compound; case; theory; remark; net Al growth per cycle (300 °C) [atoms/nm²]; net Sc growth per cycle (300 °C) [atoms/nm²]
thermal ALD of Al3Sc on Al/Sc-terminated Al3Sc(111) from ScBr3, then AlCl3, then H2; doses: 10 Pa for 2 s then 100 Pa for 10 s then 100 Pa for 10 s, with 5 s purges; a mean-field microkinetic model on r2SCAN+rVV10//rev-vdW-DF2 (worse than guessing on published processes); "this model missed its lab check; saturation is unsure, as dense layers rebuild the surface; no growth of Al3Sc; that may be false, as this functional puts deposition too far uphill; not yet steady"; -0.0059; 0.0058